compound & space group & system & method & transverse speed of sound in a polycrystal [km/s] & elastic Debye temperature [K] & measured \\
\hline
Ba2 Ca1 O1 P2 Sr1 & No. 63 & - & SevenNet-0 (machine-learned potential) & 2.312 & 255.3 & - \\
Ge2 In1 O7 Sc1 & No. 12 & C2 ordering, 67% unlike pairs & MACE-MPA-0 (machine-learned potential) & 3.248 & 459.0 & - \\
Cr1 Ge1 V6 & No. 143 & - & PET-OMat-S (machine-learned potential) & 3.402 & 479.0 & - \\
NaO2I & C2/c & - & PBEsol & 1.705 & 224.6 & - \\
Mg3 S1 Se2 Te1 Zn1 & No. 38 & lattice parameters set to Cd3ZnSTeSe2 values & PBEsol & 2.221 & 245.8 & - \\
titanium disulfide & No. 205 & - & r²SCAN+D3(BJ) & 3.621 & 463.4 & TiS2 (P-3m1): Debye temperature 234 K (powder, calorimetric, from T^3 term, counting one atom per formula unit, low-temperature heat capacity) \\
D019 Mn3Sn & - & - & r2SCAN & 2.764 & 354.9 & - \\
Ca1 I1 N1 Sr1 & No. 164 & - & r2SCAN & 2.642 & 298.7 & - \\